Computed values

Formula, Case, Functional, Remark, Result
bare Cu(111), "ordered monolayer of the sulfonic acid C10H5F17O3S (R-SO3H → RSO3* + ½ H2, R = 1H,1H,2H,2H-perfluorodecyl), 2.6 molecules per nm², 1 per cell", rev-vdW-DF2, -, n(gauche) for the tail bonds 0 per cell; mean number of adsorbate–substrate bonds 3 per molecule; average length of the bonds between the molecule's oxygen and surface copper 2.17 Å
adsorbate-free Ru(0001) surface, "ordered monolayer of the alkyne C14H26 (R-C≡CH → RCC* + ½ H2, R = dodecyl), packing density 5.29 molecules/nm², 1 per supercell", rev-vdW-DF2, -, n(gauche) for the tail bonds 0 per cell; mean number of adsorbate–substrate bonds 6 per molecule; average length of the bonds between the molecule's carbon and surface ruthenium 2.15 Å
bare W(110), "ordered monolayer of the carboxylic acid C12H24O3 (R-COOH → RCOO* + ½ H2, R = 11-hydroxyundecyl), 4.72 molecules per nm², 1 per cell", rev-vdW-DF2, -, n(gauche) for the tail bonds 0 per cell; mean number of adsorbate–substrate bonds 2 per molecule; average length of the bonds between the molecule's oxygen and surface tungsten 2.11 Å
adsorbate-free Mo(110) surface, "ordered monolayer of the thiol C11H24S (R-SH → RS* + ½ H2, R = undecyl), packing density 4.77 molecules/nm², 1 per supercell", rev-vdW-DF2, -, n(gauche) for the tail bonds 0 per cell; mean number of adsorbate–substrate bonds 4 per molecule; average length of the bonds between the molecule's sulfur and surface molybdenum 2.58 Å
pristine (0001) face of the α polymorph of Al₂O₃, "ordered monolayer of the thiol C8H18S (R-SH → RS* + H*, R = octyl, H* on a surface anion), packing density 5.11 molecules/nm², 1 per supercell", rev-vdW-DF2, -, n(gauche) for the tail bonds 0 per cell; mean number of adsorbate–substrate bonds 1 per molecule; bond length between the molecule's anchoring S atom and the substrate Al 2.21 Å
bare Ag(111), "ordered monolayer of the phosphonic acid C8H19O3P (R-PO(OH)2 → RPO3H* + ½ H2, R = octyl), 3.47 molecules per nm², 1 per cell", rev-vdW-DF2, -, n(gauche) for the tail bonds 0 per cell; mean number of adsorbate–substrate bonds 3 per molecule; average length of the bonds between the molecule's oxygen and surface silver 2.40 Å
bare m-HfO₂(-111) surface, "ordered monolayer of the thiol C4H10S (R-SH → RS* + H*, R = butyl, H* on a surface anion), packing density 4.58 molecules/nm², 2 per supercell", rev-vdW-DF2, "protons moved, so the layer isn't quite the equation's product", n(gauche) for the tail bonds 0 per cell; mean number of adsorbate–substrate bonds 1 per molecule; average length of the bonds between the molecule's sulfur and surface hafnium 2.71 Å
bare anatase TiO₂(101) slab, "ordered monolayer of the sulfonic acid C12H26O3S (R-SO3H → RSO3* + H*, R = dodecyl, H* on a surface anion), packing density 3.45 molecules/nm², 2 per supercell", rev-vdW-DF2, -, n(gauche) for the tail bonds 0 per cell; mean number of adsorbate–substrate bonds 1.5 per molecule; average length of the bonds between the molecule's oxygen and surface titanium 2.06 Å